H on the P site (H_P) in cubic GaP (1×10²⁰ cm⁻³ neutral defects, hydrogen relaxed off-site into a vacancy–interstitial-like configuration) was studied in PBEsol (partly with r2SCAN force constants) + T-matrix and Boltzmann transport (remark: the same calculation in r2SCAN missed its lab check), where its κL (300 K, defect mass perturbation only) equals 83.8 W/m·K and its phonon thermal conductivity at 300 K with defect-induced force-constant changes but no mass difference equals 28.8 W/m·K.
O on the C site (O_C) in 4H-SiC (4H, C(h) site, q = +1, S = 1/2, n_def = 1×10²⁰ cm⁻³, no phonon-carrier scattering) was studied in HSE06 (partly with r2SCAN force constants) + T-matrix and Boltzmann transport (remark: the same calculation in r2SCAN missed its lab check on dopants that give free carriers; the defect's scattering is probably a little low; leaves out scattering by the defect's spin or reorientation; from a small supercell, whose images affect the defect strongly), where its phonon thermal conductivity normal to the c-axis at 300 K equals 223 W/m·K and its phonon thermal conductivity parallel to the c-axis at T = 300 K equals 207 W/m·K.
Sn on Sb's site in AlSb (F-43m) (charge -1, no free-carrier scattering, 1e20 defects/cm³) was studied in r2SCAN + T-matrix and Boltzmann transport (remark: this method missed its lab check on dopants that give free carriers; the defect's scattering is probably a little low; the change in the bonds probably reaches beyond the atoms calculated), where its phonon thermal conductivity at 300 K with defect-induced force-constant changes but no mass difference equals 52.1 W/m·K.
Within PBEsol (partly with r2SCAN force constants) + T-matrix and Boltzmann transport, an interstitial N atom (N_i) in zinc-blende GaAs (defect charge -1, concentration 1e20 cm⁻³, carrier-phonon scattering not included) (remark: the same calculation in r2SCAN missed its lab check on dopants that give free carriers; the defect's scattering is probably a little low; from a small supercell, whose images affect the defect strongly; rough, as it relaxed to another structure than r2SCAN's; that move may be an artifact of one k-point; rough, as its distortion may be an artifact of one k-point) is found to have a phonon thermal conductivity kph at 300 K for a Casimir length of 20 nm of 4.56 W/m·K, a phonon thermal conductivity kph at 300 K for a Casimir length of 100 nm of 8.01 W/m·K and a phonon thermal conductivity kph at 300 K for a Casimir length of 1000 nm of 12.2 W/m·K.
Pd on the Al site (Pd_Al) in wurtzite AlN (P63mc) (charge q = 0, 2S = 3, direction-averaged) was studied in r2SCAN + T-matrix and Boltzmann transport (remark: this method missed its lab check; leaves out scattering by the defect's spin or reorientation), where its κL at 300 K with 1 × 10¹⁷ defects/cm³ equals 342 W/m·K, its κph (T = 300 K, n_def = 1 × 10¹⁸ cm⁻³) equals 325 W/m·K, its κL at 300 K with 1 × 10¹⁹ defects/cm³ equals 264 W/m·K, its lattice thermal conductivity κL (300 K, 1e20 defects/cm³) equals 133 W/m·K and its phonon heat conductivity for 1 × 10²¹ defects per cubic centimeter at 300 K equals 38.8 W/m·K.
Ga on the In site (Ga_In) in zinc-blende InAs (with 1 × 10²⁰ cm⁻³ of charge-neutral defects) was studied in PBEsol (partly with r2SCAN force constants) + T-matrix and Boltzmann transport (remark: the same calculation in r2SCAN missed its lab check; the host's gap nearly or wholly closes in this functional), where its κL (300 K, defect mass perturbation only) equals 18.9 W/m·K and its phonon thermal conductivity at 300 K with defect-induced force-constant changes but no mass difference equals 18.7 W/m·K.
Within HSE06 (partly with r2SCAN force constants) + T-matrix and Boltzmann transport, substitutional S (S_C) in diamond (C) (defect charge +2, concentration 1e20 cm⁻³, carrier-phonon scattering not included) (remark: the same calculation in r2SCAN missed its lab check on dopants that give free carriers; from a small supercell, whose images affect the defect strongly) is found to have a phonon thermal conductivity kph at 300 K for a Casimir length of 20 nm of 67.3 W/m·K, a phonon thermal conductivity kph at 300 K for a Casimir length of 100 nm of 200 W/m·K and a phonon thermal conductivity kph at 300 K for a Casimir length of 1000 nm of 493 W/m·K.
Within HSE06 (partly with r2SCAN force constants) + T-matrix and Boltzmann transport, Ru on the Ga site (Ru_Ga) in wurtzite GaN (q = +1, defect density 1×10²⁰ cm⁻³, without phonon-carrier scattering, orientational average) (remark: the same calculation in r2SCAN missed its lab check on dopants that give free carriers; from a small supercell, whose images affect the defect strongly) is found to have a κL (300 K, defect mass perturbation only) of 193 W/m·K.
Within PBEsol (partly with r2SCAN force constants) + T-matrix and Boltzmann transport, interstitial Li in BN (F-43m) (charge +1, no free-carrier scattering, 1e20 defects/cm³) (remark: the same calculation in r2SCAN missed its lab check on dopants that give free carriers; the defect's scattering is probably a little low) is found to have a κ_lat at 300 K with defect-induced IFC changes alone (defect mass set to zero) of 686 W/m·K.
Within PBEsol (partly with r2SCAN force constants) + T-matrix and Boltzmann transport, As on B's site in zinc-blende BP (F-43m) (neutral, 1e20 defects/cm³) (remark: the same calculation in r2SCAN missed its lab check; rough, as its electronic state depends on the k-points) is found to have a κL (300 K, defect mass perturbation only) of 171 W/m·K and a phonon thermal conductivity at 300 K with defect-induced force-constant changes but no mass difference of 178 W/m·K.
Li on Al's site in alpha-Al2O3 (R-3c) (charge -2, no free-carrier scattering, 1e20 defects/cm³, averaged over directions) was studied in r2SCAN + T-matrix and Boltzmann transport (remark: this method missed its lab check on dopants that give free carriers), where its κL (300 K, defect mass perturbation only) equals 38.3 W/m·K.
Si on the Al site (Si_Al) in cubic AlAs (defect charge +1, concentration 1e20 cm⁻³, carrier-phonon scattering not included) was studied in HSE06 (partly with r2SCAN force constants) + T-matrix and Boltzmann transport (remark: the same calculation in r2SCAN missed its lab check on dopants that give free carriers; the defect's scattering is probably a little low), where its phonon thermal conductivity kph at 300 K for a Casimir length of 20 nm equals 8.48 W/m·K, its phonon thermal conductivity kph at 300 K for a Casimir length of 100 nm equals 22.1 W/m·K and its phonon thermal conductivity kph at 300 K for a Casimir length of 1000 nm equals 50.0 W/m·K.
Substitutional Te (Te_Ge) in diamond-cubic Ge (defect charge +2, concentration 1e20 cm⁻³, carrier-phonon scattering not included) was studied in PBEsol (partly with r2SCAN force constants) + T-matrix and Boltzmann transport (remark: the same calculation in r2SCAN missed its lab check on dopants that give free carriers; from a small supercell, whose images affect the defect strongly; the host's gap nearly or wholly closes in this functional), where its κL (300 K, defect mass perturbation only) equals 43.1 W/m·K and its phonon thermal conductivity at 300 K with defect-induced force-constant changes but no mass difference equals 42.0 W/m·K.
Hf on the In site (Hf_In) in zinc-blende InP (F-43m) (defect charge +1, concentration 1e20 cm⁻³, carrier-phonon scattering not included) was studied in r2SCAN + T-matrix and Boltzmann transport (remark: this method missed its lab check on dopants that give free carriers), where its κL (300 K, defect mass perturbation only) equals 35.1 W/m·K.
Within r2SCAN + T-matrix and Boltzmann transport, Y on the Ga site (Y_Ga) in β-Ga2O3 (C2/m) (neutral defects on octahedrally coordinated Ga sites at 1×10²⁰ cm⁻³, orientation-averaged) (remark: this method missed its lab check) is found to have a κL (300 K, defect mass perturbation only) of 18.6 W/m·K and a phonon thermal conductivity at 300 K with defect-induced force-constant changes but no mass difference of 15.6 W/m·K.
An interstitial C atom (C_i) in c-Si (+1 charge state with 1 unpaired e⁻, excluding scattering by free carriers) was studied in PBEsol (partly with r2SCAN force constants) + T-matrix and Boltzmann transport (remark: the same calculation in r2SCAN missed its lab check on dopants that give free carriers; leaves out scattering by the defect's spin or reorientation; rough, as it's largely extrapolated to long waves; from a small supercell, whose images affect the defect strongly), where its phonon heat conductivity for 1 × 10²¹ defects per cubic centimeter at 300 K equals 21.8 W/m·K.
Within r2SCAN + T-matrix and Boltzmann transport, Be on the Hf site (Be_Hf) in monoclinic HfO2 (charge -2, Be relaxed off the site, like an interstitial beside a vacancy, no free-carrier scattering, 1e20 defects/cm³, axes a < b < c) (remark: this method missed its lab check on dopants that give free carriers; the defect's scattering is probably a little low; the host's anharmonic force constants fit less well than usual) is found to have a lattice contribution to the thermal conductivity parallel to a at 300 K of 9.98 W/m·K, a κL along b at 300 K of 10.9 W/m·K and a phonon thermal conductivity normal to the (001) plane at 300 K of 8.68 W/m·K.
Si on the Al site (Si_Al) in zinc-blende AlP (defect charge +1, concentration 1e20 cm⁻³, carrier-phonon scattering not included) was studied in HSE06 (partly with r2SCAN force constants) + T-matrix and Boltzmann transport (remark: the same calculation in r2SCAN missed its lab check on dopants that give free carriers; the defect's scattering is probably a little low), where its phonon thermal conductivity at 300 K with defect-induced force-constant changes but no mass difference equals 88.0 W/m·K.
Vanadium on the Zn site in ZnInGaO4 (R3m) (ordered approximant, +3 charged defect, excl. free-carrier scattering, directional avg.) was studied in PBEsol (partly with r2SCAN force constants) + T-matrix and Boltzmann transport (remark: the same calculation in r2SCAN missed its lab check on dopants that give free carriers; the defect's scattering is probably a little low; the real, disordered material conducts heat much less well), where its κL at 300 K with 1 × 10¹⁷ defects/cm³ equals 23.2 W/m·K, its κph (T = 300 K, n_def = 1 × 10¹⁸ cm⁻³) equals 23.1 W/m·K, its κL at 300 K with 1 × 10¹⁹ defects/cm³ equals 21.9 W/m·K, its lattice thermal conductivity κL (300 K, 1e20 defects/cm³) equals 16.8 W/m·K and its phonon heat conductivity for 1 × 10²¹ defects per cubic centimeter at 300 K equals 9.03 W/m·K.
An interstitial Cu atom (Cu_i) in wurtzite ZnO (defect charge +1, concentration 1e20 cm⁻³, carrier-phonon scattering not included) was studied in r2SCAN + T-matrix and Boltzmann transport (remark: this method missed its lab check on dopants that give free carriers; the defect's scattering is probably a little low), where its phonon thermal conductivity normal to the c-axis at 300 K equals 25.7 W/m·K and its phonon thermal conductivity parallel to the c-axis at T = 300 K equals 29.1 W/m·K.
F on the O site (F_O) in wurtzite BeO (charge state +1, free-carrier scattering neglected, directionally averaged) was studied in HSE06 (partly with r2SCAN force constants) + T-matrix and Boltzmann transport (remark: the same calculation in r2SCAN missed its lab check on dopants that give free carriers; the defect's scattering is probably a little low), where its κL at 300 K with 1 × 10¹⁷ defects/cm³ equals 382 W/m·K, its κph (T = 300 K, n_def = 1 × 10¹⁸ cm⁻³) equals 380 W/m·K, its κL at 300 K with 1 × 10¹⁹ defects/cm³ equals 360 W/m·K, its lattice thermal conductivity κL (300 K, 1e20 defects/cm³) equals 253 W/m·K and its phonon heat conductivity for 1 × 10²¹ defects per cubic centimeter at 300 K equals 108 W/m·K.
Within r2SCAN + T-matrix and Boltzmann transport, Hf on the Si site (Hf_Si) in beta-Si3N4 (with 1 × 10²⁰ cm⁻³ of charge-neutral defects) (remark: this method missed its lab check; this method makes the pure crystal's conductivity far too high) is found to have a phonon thermal conductivity normal to the c-axis at 300 K of 43.2 W/m·K and a phonon thermal conductivity parallel to the c-axis at T = 300 K of 82.1 W/m·K.
Within HSE06 (partly with r2SCAN force constants) + T-matrix and Boltzmann transport, P on the Sn site (P_Sn) in rutile SnO2 (P42/mnm) (q = +1, defect density 1×10²⁰ cm⁻³, without phonon-carrier scattering, orientational average) (remark: the same calculation in r2SCAN missed its lab check on dopants that give free carriers; the defect's scattering is probably a little low) is found to have a phonon thermal conductivity at 300 K with defect-induced force-constant changes but no mass difference of 37.6 W/m·K.
Within r2SCAN + T-matrix and Boltzmann transport, Hf on the Ge site (Hf_Ge) in zinc-blende Ge0.5Si0.5 (ordered structure, neutral charge state, off-center Hf, defect concentration 1×10²⁰ cm⁻³) (remark: this method missed its lab check; the real, disordered material conducts heat much less well) is found to have a phonon thermal conductivity kph at 300 K for a Casimir length of 20 nm of 6.80 W/m·K, a phonon thermal conductivity kph at 300 K for a Casimir length of 100 nm of 12.0 W/m·K and a phonon thermal conductivity kph at 300 K for a Casimir length of 1000 nm of 17.1 W/m·K.